First-principles data

tetragonal TiCoAgAl (P4mm) by HSE06 (remark: doubtful: it includes the strain energy of another functional's geometry) → formation energy -0.12 eV atom⁻¹
NiCu4 (I4/mmm) by HSE06 (remark: doubtful: it includes the strain energy of another functional's geometry) → formation energy 0.07 eV atom⁻¹
monoclinic ZrSe2I2 (C2/m), 2D sheet, 1 monolayer by PET-MAD-S 1.6+D3(BJ) (machine-learned potential) → formation energy -1.12 eV atom⁻¹
orthorhombic Zr3TiW2Si4 (Amm2) by PET-OMAD-S (machine-learned potential) → formation energy -0.77 eV atom⁻¹
monoclinic BiSb3S2Te4 (Pm) by PET-OMat-S+D3(BJ) (machine-learned potential) → formation energy -0.20 eV atom⁻¹
rhombohedral InGa4P4As (R3m) by r2SCAN → formation energy -0.46 eV atom⁻¹
rhombohedral Cs3Rb2CuBiSb (R3m) by BLYP → formation energy -0.51 eV atom⁻¹
tetragonal MnSn4Te5 (I4) by PBEsol → formation energy -0.20 eV atom⁻¹
tetragonal TaNbSn (I4mm) by HSE06 (remark: doubtful: it includes the strain energy of another functional's geometry) → formation energy -0.18 eV atom⁻¹
monoclinic Nb2W4PtAl (Pm) by PBEsol → formation energy -0.13 eV atom⁻¹
Ga2GeBi (I-42d) by r2SCAN+SOC (remark: doubtful: it includes the strain energy of another functional's geometry) → formation energy 0.06 eV atom⁻¹
monoclinic Sr2AgAl (P2_1/m) by PBEsol → formation energy -0.20 eV atom⁻¹
monoclinic Pt4CuGa (C2/m) by optPBE-vdW (remark: doubtful: it includes the strain energy of another functional's geometry) → formation energy -0.29 eV atom⁻¹
Ca4In2O (I41/amd) by SevenNet-0 (machine-learned potential) (remark: doubtful: it relaxed to a cell whose proportions differ from the given one's by over 8%) → formation energy -1.20 eV atom⁻¹
tetragonal CrBr2 (P4_2/mnm) by HSE06 (remark: doubtful: it includes the strain energy of another functional's geometry) → formation energy -1.19 eV atom⁻¹; vs experiment: CrBr2 (monoclinic, C2/m): formation enthalpy = -302.1 kJ/mol, or -1.044 eV/atom (298 K)
monoclinic Bi2In2STe5 (P2/m) by LDA (remark: doubtful: it includes the strain energy of another functional's geometry) → formation energy -0.21 eV atom⁻¹